DFT results

Calculations on a gain peak (mostly the antisymmetric C-H stretch of CH2 bonded to two C) in the infrared difference spectrum (after less before, reacting groups only, field normal to the surface, 20 cm-1 line width) of the step Ru(chd)(CO)3 → Ru(chd)(CO)2* + CO (chd = 1,3-cyclohexadiene) on α-cristobalite SiO2(101) with 4.9 single silanols per nm² (1.6 nm² cell) with r²SCAN+rVV10 (remark: not checked against measurements; the product may have lower forms) yield an IR intensity gain per cell, expressed as a single line of equal peak height of 2.8 km/mol.
With r²SCAN+rVV10, we obtain for a gain peak (mostly the symmetric C-H stretch of CH3 bonded to Ge) in the infrared difference spectrum (after less before, reacting groups only, field normal to the surface, 20 cm-1 line width) of the step SiH3CH3(g) → SiH3* + CH3* (at neighbouring atoms of two dimers in one row (bare Ge and bare Ge)) on Si(001)-(2×1):H surface (termination intact outside the sites involved) (cell area 2.4 nm²) (remark: not checked against measurements; the product may have lower forms) an IR intensity gain per cell, expressed as a single line of equal peak height of 3.1 km/mol.